DFT results

| Crystal | Space group | Case | Method | Electronic density of states near the Fermi level (within about 0.4 eV) [states/eV per atom] | Spin polarization near the Fermi level [%] | net μ$_{spin}$ per cell [μB] | Maximum spin magnetic moment on a single atom [μB] |
|---|---|---|---|---|---|---|---|
| AgCo$_4$Ni$_3$ | P2/m, #10 | neutral vacancy on the Ni sublattice (next to 2 Ag, 7 Co and 3 Ni), simulation box of 32 atoms | GGA-PBEsol | 1.158 | -69.95 | 33.94 | 1.819 |